DFT results

DFT-PBE gives the (001) surface of monoclinic ZnWO₄ (zinc tungstate) in No. 13 (film thickness 10.0 Å) an avg. NN distance rNN of 1.838 Å, a slab thickness between the outermost nuclei of 9.616 Å and a shortest interatomic distance of 1.790 Å.
PBEsol+D3(BJ) predicts that a Cd-on-Ga substitution in trigonal GaAl₃In₂N₆ in No. 156 (sublattice concentration 1/4) (remark: doubtful) has a net spin magnetization integrated over the cell of 0.232 Bohr magnetons and a largest local spin magnetic moment μ_spin of 0.025 Bohr magnetons.
DFT-PBEsol predicts that orthorhombic AgAu₂ in No. 71 has a DOS within ~0.4 eV of EF of 0.264 states/eV per atom.
DFT-PBEsol predicts that a thin film exposing the (0001) face of Zr (zirconium) (roughly 13 Å in thickness, outermost Zr sites occupied by Nb) has a DOS within ~0.2 eV of EF of 1.746 states/eV per atom.
DFT-PBEsol predicts that a (10-10) film of CdTe (about 12 Å thick, with Se for the outermost Te) has an ionization energy of 5.64 eV.
DFT-r2SCAN predicts that the (100) surface of Zn4Se2TeS in I-42m (11.4 Å film) has an ionization energy of 4.82 eV.
DFT-r2SCAN predicts that a free-standing 2D crystal of Cr₄O₄Br₃Cl (remark: doubtful) has an electron affinity of 4.58 eV.
DFT (LDA) predicts that the (010) surface of orthorhombic CoTe₂ (cobalt ditelluride) in No. 58 (film thickness 18.6 Å) has a DOS within ~0.2 eV of EF of 0.575 states/eV per atom.
DFT-PBE predicts that the (001) surface of epsilon-dititanium nitride (film thickness 7.5 Å) has a work function φ of 3.15 eV.
PET-MAD-S 1.6+D3(BJ) (machine-learned potential) predicts that a Sb-on-S substitution in a sheet of WS₂ (tungsten disulfide) (-2% in-plane biaxial strain, 1 in 24 substituted) has an energy of substitution of 2.02 eV.
DFT-PBEsol predicts that orthorhombic MgZnGeO₄ in No. 74 has a calculated maximum gap around the Fermi energy of 1.913 eV and a calculated electronic gap between occupied and empty levels of 1.913 eV.
vdW-DF-cx predicts that rhombohedral In₂Te₃ (indium(III) telluride) in No. 166 has a DOS within ~0.2 eV of EF of 0.277 states/eV per atom.
PBE+D4 predicts that a Bi-on-Se substitution in tetragonal Li₄BaSe₂I₂ in No. 123 (sublattice concentration 1/8) has a net spin magnetization integrated over the cell of 1.002 Bohr magnetons and a largest local spin magnetic moment μ_spin of 0.342 Bohr magnetons.
DFT-PBE gives a Cl-on-S substitution in greenockite (cadmium sulfide) (sublattice concentration 1/18) a length of lattice vector a of 4.225 Å, a c-axis lattice parameter of 6.897 Å, an average distance from the impurity site to the 4 nearest atoms of 2.834 Å and a change in cell volume per atom of 1.857 %.
PBEsol+D3(BJ) predicts that orthorhombic Cd₃SeTe₂ in No. 44 has a calculated maximum gap around the Fermi energy of 0.469 eV and a calculated electronic gap between occupied and empty levels of 0.469 eV.
revPBE gives AlInPSb in Pmm2 a calculated energy gap of 0.36 eV.